## tetragonal Ti3Si2 (P4/mbm), (001) slab, slab: large
the study of adsorption in BEEF-vdW (on RPBE's structures) results
BEEF-vdW error estimate for E_ads(H): 0.13 eV
BEEF-vdW error estimate for E_ads(S): 0.20 eV
BEEF-vdW ensemble uncertainty in the adsorption energy difference between H and S: 0.21 eV

## trigonal SbTe (P-3m1)
r2SCAN+rVV10 results
magnetization M: 0.00 μ_B/atom

## orthorhombic MgSn2O5 (Cmcm)
HSE06 hybrid DFT results
computed minimum vertical gap between the valence and conduction bands: 3.76 eV
computed band-gap energy (incl. SOC): 3.60 eV

## orthorhombic Zr6C2O (Pnnm), (111) slab
r2SCAN meta-GGA results
surface energy σ: 2.06 J m-2

## Sr2Ca2Bi2O (I4/mmm)
r2SCAN meta-GGA results
computed band-gap energy: 1.15 eV

## rhombohedral Mg3MoO6 (R-3)
r2SCAN meta-GGA results
ρ_calc: 4.07 g cm⁻³
energy relative to competing phases: 61 meV per atom
atomization energy per atom: 5.40 eV/atom

## monoclinic Mn3Ga4 (C2/m)
r2SCAN meta-GGA results
remark: the magnetic order is undecided
magnetization M: 0.00 μ_B/atom

## La5Cu6 (Cmmm)
r2SCAN meta-GGA results
maximum local moment m_max: 0.10 μB
μ_0M_s: 0.05 T
modulus of the electron spin polarization P(EF): 0.00 %
energy advantage of parallel spin alignment over the best alternative arrangement: 12 meV per magnetic atom

## TiIr (P4/mmm)
r2SCAN, harmonic results
r2SCAN frequency of the lowest optical mode at Γ (negative values denote imaginary frequencies): 186 cm-1
r2SCAN frequency of the highest-lying Γ phonon before the LO-TO correction: 199 cm-1
lowest r2SCAN vibrational frequency among modes that double the unit cell (negative for an imaginary mode): -90 cm-1
most negative vibrational frequency with the r2SCAN meta-GGA (0 if all frequencies are real): -90 cm-1
highest r2SCAN phonon frequency: 352 cm-1

## monoclinic Li3Ni4CrO8 (C2/m)
r2SCAN+U results
mean atomic volume: 8.7 Å³/atom

## rhombohedral Li6Cu7 (R-3m), (0001) slab
r2SCAN meta-GGA results
remark: on (0001), O next to Li, H to Cu and Li
dissociation barrier of adsorbed H2O (r2SCAN): 0.27 eV
TS energy for H2O bond scission calculated with the r2SCAN meta-GGA: -0.635 eV

## hexagonal V5P3N (P6_3/mcm), compare: mixture
RPBE results
GGA-RPBE atomic volume: 11.75 Å³/atom
RPBE enthalpy of formation ΔHf at 0 K: -0.779 eV/atom
largest atomic magnetic moment calculated with the RPBE functional: 0.00 μB

## trigonal BaMg2Cl6 (P-31m)
G0W0@r2SCAN results
bandgap calculated with G0W0: 8.68 eV

## hexagonal Sc2GeN (P6_3/mmc)
DFT (PBEsol) results
shear modulus: 90 GPa
E: 219 GPa

## trigonal Au2Al2Sn (P-3m1)
r2SCAN meta-GGA results
magnetization M: 0.00 μ_B/atom

## Cs2ZnF4 (I4/mmm)
HSE06 hybrid DFT results
computed band-gap energy: 7.06 eV

## Ba3Te2O9 (P63/mmc)
G0W0@r2SCAN (with r2SCAN's spin-orbit coupling added) results
computed direct QP gap (G₀W₀+SOC): 5.34 eV
computed offset of the smallest direct gap above the band gap in G0W0 with SOC: 0.00 eV

## orthorhombic Si2Se (Cmcm)
optB86b-vdW results
formation energy per atom: -0.15 eV/atom

## CrB-type ThIr
r2SCAN, from the Fermi surface results
mean plasma frequency: 5.66 eV

## tetragonal TaAu5 (P4/mmm), (001) slab
RPBE results
O adsorption energy (RPBE): 2.666 eV
ΔE_OOH* (RPBE): 4.39 eV
ΔE(*O) − ΔE(*OOH) (GGA-RPBE): -1.72 eV

## hexagonal BiInO2 (P6_3/mmc), (10-10) slab
r2SCAN meta-GGA results
WF: 3.82 eV

## tetragonal CaSn4Te5 (I4/mmm)
r2SCAN+rVV10 results
bulk modulus B0: 45 GPa

## tetragonal GdNiGa5 (P4/mmm)
r2SCAN meta-GGA results
magnetization M: 0.00 μ_B/atom

## Co2ZnGe (Fm-3m)
r2SCAN meta-GGA results
bulk modulus B0: 187 GPa

## alpha-MoO3 (Pnma)
r2SCAN+D4 results
static relative permittivity: 15.1
measured: static permittivity = 20 (300 K, average over directions)

## hexagonal Nb2PdAl3 (P6_3/mmc), (11-20) slab
r2SCAN meta-GGA results
surface energy σ: 2.20 J m-2

## CuCdAlTe3 (C2221), (110) surface
r2SCAN+rVV10 results
surface energy σ: 0.52 J m-2

## Fe3Pd4 (C2/m)
r2SCAN meta-GGA results
mean atomic volume: 13.9 Å³/atom

## hexagonal Zr5Sb3S (P6_3/mcm), (11-22) slab
r2SCAN+rVV10 results
WF: 3.85 eV

## tetragonal Sr2PtTiO6 (I4/m), zinc interstitial defect (Zn_i)
the study of a defect (r2SCAN, against HSE06's band edges) results
defect formation energy E_f (EF at midgap, most favorable chemical potentials): 5.21 eV
midgap interstitial formation energy E_form relative to the elemental phase: 2.46 eV

## tetragonal TaPd12In3 (P4/mmm), (113) slab
r2SCAN meta-GGA results
surface energy σ: 1.55 J m-2

## orthorhombic Sc3Ni2Si3 (Cmcm)
DFT (PBEsol) results
average vacancy-set energy: 2.11 eV